Calculated properties

r2SCAN run on hexagonal KZnF3 (P63/mmc) finished: formation enthalpy = -2.8 eV/atom
r2SCAN run on monoclinic HfSi5N8 (C2/m) finished: calculated direct gap E_g^dir = 2.84 eV, calculated SOC-corrected band gap = 2.65 eV
r2SCAN run on rhombohedral CaUSb2 (R-3m), (10-14) surface plane finished: work function φ = 4.2 eV
LDA run on orthorhombic Nb3WCrSiB2 (Fmm2) finished: incompressibility = 274 GPa
r2SCAN run on rhombohedral HgZn6Ge7F42 (R-3) finished: V/N = 12 Å³ per atom
r²SCAN+rVV10 run on orthorhombic Ca8SnN2 (Immm) finished: surface energy γ of the lowest-energy face in its most stable termination = 0.62 J/m², Φ (lowest-energy face, lowest-energy termination) = 2.97 eV
r2SCAN run on trigonal Hf2Zn2N (P-3m1) finished: incompressibility = 135 GPa
r2SCAN run on orthorhombic FeCo2BeSi2 (Cmmm), (010) surface plane finished: work function φ = 4.9 eV
HSE06 run on triclinic Y11Bi4InS24 (P-1) finished: calculated direct gap E_g^dir = 2.64 eV, density ρ = 4.32 g/cm^3
r2SCAN run on trigonal Nb2S3 (P-31m) finished: formation enthalpy = -1.3 eV/atom
r2SCAN run on orthorhombic Ta2Te2O11 (Imm2) finished: density ρ = 4.74 g/cm^3, decomposition energy ΔE_d (compound minus competing phases) = 85 meV atom⁻¹, energy of cohesion = 5.30 eV/atom
r2SCAN run on MoO3 (R-3) finished: weighted surface energy of the Wulff shape = 0.22 J/m², relative area of the most exposed facet family in the Wulff construction = 94 %, degree of flatness of the equilibrium particle shape = 1.18, crystal elongation from the Wulff construction = 1, sphericity of the equilibrium crystal shape = 0.82, ΔE_f (5 nm particle) = -1.972 eV/atom
r2SCAN run on tetragonal Mn3Ga (I4/mmm) finished: formation enthalpy = -0.2 eV/atom
r2SCAN run on hexagonal ErNi4Ir (P6/mmm) finished: density ρ = 11.69 g/cm^3, decomposition energy ΔE_d (compound minus competing phases) = 70 meV atom⁻¹, density of states at the Fermi level = 0.63 per eV per atom
r²SCAN+rVV10 run on tetragonal Sn(SeO4)F2 (P4/n) finished: V/N = 17 Å³ per atom
r²SCAN+U run on LaCrO3 (Pnma) finished: magnetic moment = 0.0 μ_B/atom
r²SCAN+rVV10 run on Rb2LiNbTe4 (Fddd) finished: magnetic moment = 0.0 μ_B/atom
r2SCAN run on rhombohedral Ti5Si (R32) finished: calculated band gap E_g = 0.0 eV
r²SCAN+U run on Sr16BeCr7W8O48 (C2) finished: calculated band gap E_g = 0.6 eV
r²SCAN+U run on MgNi2O4 (Pmma) finished: formation enthalpy = -1.6 eV/atom
r²SCAN+rVV10 run on rhombohedral In2Se (R-3m) finished: V/N = 27 Å³ per atom
r2SCAN run on orthorhombic Co3PtN (Cmcm) finished: incompressibility = 181 GPa
r²SCAN+rVV10 run on trigonal Te2Se (P-3m1) finished: magnetic moment = 0.0 μ_B/atom
r2SCAN run on Sc2Ru4SnTe (P4/mmm), (113) surface finished: work function φ = 3.8 eV